Calculated properties

Q: What does HSE06 give for the complex formed by a W atom occupying a Hf lattice site and a Si atom occupying a Hf lattice site (W_{Hf}–Si_{Hf}) in HfZrO4 (HZO) in Pc (ferroelectric orthorhombic phase with alternating (001) planes of Hf and Zr, q = +1, S = 1/2, near-C1 symmetry)?
A: The net spin on all the Hf atoms is 0.01 electrons, the net spin on all the O atoms is 0.20 electrons, the net spin on all the Si atoms is 0.00 electrons, the net spin on all the W atoms is 0.75 electrons and the net spin on all the Zr atoms is 0.03 electrons.

Q: What does r²SCAN ΔSCF on r²SCAN+rVV10 geometries give for a surface Zr atom (bonded to 6 O, and to Cl of the adsorbate; 1.1 Å below the adsorbate-free surface's top heavy atom; one of 2 alike) beside intact adsorbed AlCl3 on clean monoclinic ZrO2(-111) surface (adsorbate coverage of 0.75 per nm²) (remark: its lab check passed, but had no case like this; at best metastable, as a reacted form is lower; less sure for a transition metal in a compound)?
A: The core-level Zr 3d5/2 binding-energy shift (relative to the substrate's own line) is 0.15 eV, the initial-state part of the Zr 3d5/2 shift (relative to the substrate's own line) is 0.12 eV and the final-state (screening) part of the Zr 3d5/2 shift (relative to the substrate's own line) is 0.03 eV.

Q: What does r2SCAN give for Si on Hf's site next to a vacancy of O in HfO2 in Pca21 (charge 0, at a 3-fold site of O, C1 symmetry, atom: the defect's Si, with 3 O as neighbours)?
A: The on-site force constant (stiffest axis, with all other atoms held) is 21.1 eV/Å², the on-site force constant (middle axis, with all other atoms held) is 15.5 eV/Å² and the on-site force constant (softest axis, with all other atoms held) is 9.57 eV/Å².

Task: estimate the DD-PBE0 on r²SCAN+rVV10 geometries result for Sc-substituted rutile TiO2 with interstitial lithium (16-f.u. supercell, 1 Sc_Ti, 1 Li_i) (stress-free P1 structure, lowest-energy arrangement identified) (remark: not checked against measurements; the rutile cell can't hold a distortion that may lower it).
Answer: calculated band gap 3.18 eV

Task: estimate the r2SCAN result for the complex formed by a Li interstitial and an Ag atom occupying a Zn lattice site (Li_{i}–Ag_{Zn}) in zincite (zinc oxide) (q = 0).
Answer: Bader charge of O (mean over 2 atoms 1.8 Å from the defect's centre) -1.30 e, Bader charge of O (mean over 2 atoms 2.9 Å from the defect's centre, the lower in value of 2 sorts there) -1.25 e, Bader charge of O (one atom 2.9 Å from the defect's centre, the higher in value of 2 sorts there) -1.22 e, Bader charge of Zn (mean over 4 atoms 2.9 Å from the defect's centre) 1.25 e, Bader charge of O (one atom 3.0 Å from the defect's centre) -1.32 e and Bader charge of Zn (one atom 3.9 Å from the defect's centre) 1.25 e

Q: What does r2SCAN give for an In atom (bonded to 6 O; 3.67 Å from the defect) at an O vacancy with one H 2.3 Å away (charge -1; as H on metal; the missing O was bonded to 2 In and 2 Ga; the metals nearest to the vacant site are In at 1.8 Å, Ga at 2.2 Å, In at 2.4 Å, Ga at 2.4 Å and In at 2.8 Å) in amorphous In-Ga-Zn-O (In:Ga:Zn = 3:2:1) (remark: not checked against measurements; a learned potential made the glass; metals trap two of the electrons, and in HSE06 such forms are almost never as stable as charge +1; without the cell's charged background, about 0.2 eV higher per unit of positive charge; with the core hole its sign may differ)?
A: The initial-state In 1s binding-energy shift (relative to its element's mean in the defect-free film) is -0.18 eV and the initial-state In 1s binding-energy shift (relative to the same atom without the defect) is -0.17 eV.

Q: What does ωB97M-V//ωB97X-D3(BJ) give for the gas-phase dissociation S(NEt2)2⁺ → S(NEt2)⁺ + NEt2 (remark: not checked against measurements)?
A: The dissociation energy at 0 K is 2.47 eV.

Q: What does r2SCAN give for an O atom (bonded to 2 Ga and 1 Zn; 2.87 Å from the defect) at an O vacancy holding two H (charge 0; as two H on metals; the missing O was bonded to 1 Ga and 3 Zn; nearest metals Zn at 1.7 Å, Zn at 2.0 Å, Ga at 2.3 Å, Zn at 2.9 Å and Ga at 3.2 Å) in amorphous In-Ga-Zn-O (In:Ga:Zn = 1:3:2) (remark: not checked against measurements; a learned potential made the glass; with the core hole its sign may differ)?
A: The initial-state O 1s binding-energy shift (relative to its element's mean in the defect-free film) is -0.35 eV and the initial-state O 1s binding-energy shift (relative to the same atom without the defect) is 0.25 eV.

Task: estimate the PBEsol on r²SCAN geometries result for a Rh interstitial (Rh_{i}) in cubic TiC (titanium carbide) in Fm-3m (remark: not checked against measurements; it pushes an atom of C off its site).
Answer: solution energy (against bulk Rh) 6.78 eV

Q: What does ωB97X-D3(BJ) give for the exit-channel complex of the protolysis TaHF4(g) + H2(g) → TaH2F3(g) + HF(g) (multiplicity: singlet)?
A: The H-F distance (bond that the reaction forms) is 0.94 Å and the H-F Mayer bond order (bond that the reaction forms) is 0.92.

Task: estimate the RPBE + defect scattering theory result for the complex formed by a vacancy on the Ti sublattice and a H interstitial (V_{Ti}–H_{i}) in orthorhombic TiSi2 (titanium disilicide) in Cmcm (remark: not checked against measurements; another form may be the real one).
Answer: residual resistivity in the dilute limit (averaged over directions) 76.1 μΩ cm per at.%

Task: estimate the PBEsol result for Hf0.5Zr0.5O2:Lu (Pca2₁, 6.25% cation-site substitution, 1.56% of O sites vacant for charge balance) ((001)-oriented film at 0% epitaxial strain, biaxial, one Hf15Zr15Lu2O63 special quasirandom structure, uniform switching in which polar layers become spacers and vice versa) (remark: the same calculation in r2SCAN+rVV10 missed its lab check; real films switch at far lower fields).
Answer: intrinsic coercive field from the path's steepest slope (forward) 10.8 MV/cm and intrinsic coercive field from the path's steepest slope (backward) 8.7 MV/cm